compound	symmetry	method	D(E_F) [per eV per atom]
Y4Sb2PTe	P2/m	r2SCAN+rVV10	0.24
BaCa2Zn4	No. 71	r²SCAN	0.71
Mg6In2Al	No. 15	r²SCAN	0.42
Zr2Zn2In	No. 65	r²SCAN	0.45
MnPt9Sb2	No. 123	r²SCAN	0.36
La5Pd2Ge2	Cmce	r²SCAN	0.87
LiCa2Rh3	No. 166	r²SCAN	0.61
Ta2Ru3Ga	No. 65	r²SCAN	0.57
Au3GeSb	No. 12	r²SCAN	0.30
Y2Ir3Ge	No. 194	r²SCAN	0.60
CePd2Si	No. 62	r²SCAN	0.63
Sc6ZnP2	No. 189	r²SCAN	0.46
Ta5Mn	No. 65	r²SCAN	0.96
MgIn2	No. 12	r²SCAN	0.42
MgPd3	Fm-3m	r²SCAN	0.27
Y3RhPt2Sn3	No. 189	r²SCAN	0.39
Y5Au2Sb	No. 140	r²SCAN	0.83
Mg4CuGa	No. 15	r²SCAN	0.35
Y3TaPt12	No. 123	r²SCAN	0.43
ZrMn2CP	No. 63	r²SCAN	0.50
Y6Rh2AuTe3	No. 12	r2SCAN+rVV10	0.48
La6Bi3SbSe2	No. 12	r2SCAN+rVV10	0.38
Sr2CoGa3	No. 194	r²SCAN	0.47
CrFe2Pt9	P4/mmm	r²SCAN	0.94